Computed values

film of cubic AlAs(111)A on cubic InP(111)B, fit 3 / HSE06 (remark: not checked against measurements) / valence band offset of AlAs with respect to InP: -0.19 eV / conduction band offset of AlAs with respect to InP: 0.40 eV
film of tetragonal Pb2ZrTiO6(100) [perovskite (110)] on rhombohedral BaTiO3(11-20) / r²SCAN+rVV10 with HSE06 band edges / valence band offset of Pb2ZrTiO6 with respect to BaTiO3: 0.69 eV
Aea2 Si2CN4(100) on Ia-3 In2O3(100) / r²SCAN+rVV10 with HSE06 band edges / valence band offset of Si2CN4 with respect to In2O3: 0.38 eV / conduction band offset of Si2CN4 with respect to In2O3: 3.54 eV
CoAl(110) on HfO2(100) (polar orthorhombic hafnia structure) / r²SCAN+rVV10 with HSE06 band edges / φBn: 2.17 eV
film of tetragonal Ba4As2O(001) on orthorhombic Si2CN4(100) / r²SCAN+rVV10 with HSE06 band edges / valence band offset of Ba4As2O with respect to Si2CN4: 2.85 eV / conduction band offset of Ba4As2O with respect to Si2CN4: -1.79 eV
VPd2 on InGaAs2(110) / r²SCAN with HSE06 band edges (remark: this method failed its lab check) / φBn: 0.03 eV / φBp: 0.49 eV
film of orthorhombic CsS(011) on tetragonal GeO2(110) / r²SCAN+rVV10 with HSE06 band edges / valence band offset of CsS with respect to GeO2: 3.26 eV / conduction band offset of CsS with respect to GeO2: 2.22 eV
crystalline Ta3AlC4 deposited on Al2O3, with 4.5 O/nm² at the interface / r²SCAN with HSE06 band edges (remark: a learned potential made the glass; doubtful) / φBp: 4.338 eV
Sc3FeC4 on 4H-SiC(000-1) / r²SCAN / interfacial energy σ: 1.64 J m-2
film of hexagonal Os(0001) on rhombohedral GeSb2Te4(0001) / r²SCAN+rVV10 / closest atomic contact across the interface: 2.63 Å / interfacial dipole: 1.04 eV
I4/mcm CuAl2(211) on Cmcm SnSe(010) / r²SCAN+rVV10 (remark: this method failed a lab check: work of separation) / work of separation per unit area: 0.81 J m-2
film of tetragonal AlInP2(112) [zincblende (110)] on cubic Cu3VSe4(110) / r²SCAN+rVV10 with HSE06 band edges / valence band offset of AlInP2 with respect to Cu3VSe4: -0.18 eV / conduction band offset of AlInP2 with respect to Cu3VSe4: 0.31 eV